Calculations on Ir7Al (#225) with optB86b-vdW yield a VRH Poisson's ratio of 0.253, a polycrystalline P-wave velocity of 5.459 km/s, a polycrystalline shear wave velocity of 3.139 km/s and a θD from the mean sound velocity of 427.8 K. Calculations on SrSbAs2 (#12) with GGA-PBEsol yield a cell volume per atom of 27.2 Å3/atom. With GGA-PBEsol, we obtain for CaGaAlS4 (P4/nbm) a θD from the mean sound velocity of 356.4 K. With PET-MAD-S 1.6 (machine-learned potential), we obtain for MgRu2ZnGa2 (P-3m1) (remark: without LO-TO splitting) a maximum zone-center phonon frequency (no LO-TO splitting) of 333 cm^-1. Calculations on In3Ga3As2P4 (Pmm2) with HSE (remark: doubtful: it includes the strain energy of another functional's geometry) yield an E_form of -0.39 eV atom⁻¹. Calculations on WGa2 (Cmcm) (on the lattice of WAl2) with r²SCAN yield a calculated electronic band gap of 0.00 eV. With r²SCAN, we obtain for Li2Zn2AsP (#8) (uniaxial [100] strain of -1.2%) a cell parameter a of 14.80 Å, a lattice parameter b of 4.074 Å, a unit-cell parameter c of 7.027 Å, a D_calc of 4.431 g/cm^3, a mean nearest-neighbour distance of 2.488 Å and a minimum first-shell distance around Zn of 2.410 Å. Calculations on ZrHfNbN3 (#156) ((0001)-plane biaxial strain: -2.25%, cell clamped out of plane) with HSE yield a wavenumber of the lowest-lying optical phonon at the Brillouin zone centre (negative if imaginary) of 136.0 cm^-1. With GGA-PBEsol, we obtain for Sr2PdPtO6 (#149) a hole effective mass mh* harmonically averaged over directions of 2.377 m_e, a Voigt–Reuss–Hill shear modulus of 41.99 GPa, an E_VRH of 110.2 GPa, a max. Γ phonon freq. (computed cell) of 620.9 cm^-1, a mixing energy relative to SrPdO3 and SrPtO3 in the P6322 structure of -2.322 meV atom⁻¹ and a VRH Poisson's ratio of 0.312. With optB88-vdW, we obtain for Pb3Si2 (#166) a cell volume per atom of 33.6 Å3/atom. With PBEsol+D3, we obtain for MgCdSSe (#160) (-1.5% (0001) biaxial strain) an E_strained − E_unstrained of 3.525 meV atom⁻¹ and an average in-plane stress (tensile positive) of -1.449 GPa. Calculations on BeHgS2 (#26) with r²SCAN+D4 yield an E_form of -0.73 eV atom⁻¹. Calculations on CdZnS2 (P-4m2) with AM05 yield a calculated electronic band gap of 1.40 eV. Calculations on AgTl4AlSe8 (#111) with optPBE-vdW (remark: without LO-TO splitting) yield a maximum zone-center phonon frequency (no LO-TO splitting) of 336 cm^-1. With GGA-PBEsol, we obtain for Na2CaGeCl6 (#146) (under 2 GPa) a calculated electronic band gap of 3.93 eV. With GGA-PBEsol, we obtain for Al6Si5 (#167) an effective mass of electrons of 0.25 m_e.